Simulation summary

akimotoite (magnesium metasilicate) was studied in PBE, where its density equals 3.686 g/cm^3, its mean distance to the closest neighbouring atom equals 1.829 Å, its lattice constant a equals 4.782 Å, its c equals 13.70 Å and its mean interatomic distance between magnesium and its 3 nearest neighbouring atoms equals 2.010 Å. In the lab, MgSiO3 (R-3) shows a density of 3.8 g/cm³ (ilmenite, 298 K) and a = 4.728, c = 13.559 Å (ilmenite type).

Within PBEsol, a neutral vacancy on the nitrogen sublattice in a sheet of AlN (aluminum nitride) (32 atoms per supercell) is found to have a height difference Δz between the highest and lowest atoms of 0.000 Å, an average displacement of first-nearest-neighbor atoms away from the defect site of -0.117 Å and a largest atomic shift in the host crystal of 0.117 Å.